{"compound": "orthorhombic Ta2NbWSe8", "space_group": "Pmm2", "system": "P_Se center (next to 1 Ta and 2 W), 1 in 16", "method": "HSE", "DOS near EF (about ±0.4 eV) [states/eV per atom]": 0.388}
{"compound": "cubic RhAuCuZn", "space_group": "F-43m", "method": "GGA-PBEsol", "enthalpy of formation [eV per atom]": -0.2}
{"compound": "stannite Cu2CdSiTe4", "space_group": "I-42m", "system": "Se_Cu center, 1 in 8", "method": "optPBE-vdW", "total spin magnetic moment of the cell [μ_B]": 0.986, "largest atomic spin magnetic moment [μ_B]": 0.211}
{"compound": "La4BiTe7", "space_group": "P-4m2", "system": "neutral La vacancy (next to 9 Te), 24-atom cell, from the pure elements", "method": "r²SCAN+SOC", "remark": "doubtful: it includes the strain energy of another functional's geometry", "formation energy E_f [eV]": 5.9}
{"compound": "tetragonal VFe2Pt9", "space_group": "P4/mmm", "system": "neutral Vac_V center, 48-atom cell", "method": "r²SCAN", "DOS near EF (about ±0.4 eV) [states/eV per atom]": 0.779, "spin polarization near the Fermi level [%]": -2.42, "total spin magnetic moment of the cell [μ_B]": 43.19, "largest atomic spin magnetic moment [μ_B]": 3.636}
{"compound": "AgBr3", "space_group": "R-3m", "system": "(11-20) surface, 6.3 Å film", "method": "r²SCAN", "specific surface energy [J m-2]": 0.1}
{"compound": "TiAl2", "space_group": "P63/mmc", "system": "(10-10) surface, 13.2 Å film", "method": "BEEF-vdW", "calculated band-gap energy [eV]": 0.0}
{"compound": "monoclinic Pd5Au2Zn2", "space_group": "C2/m", "method": "HSE", "calculated band-gap energy [eV]": 0.0}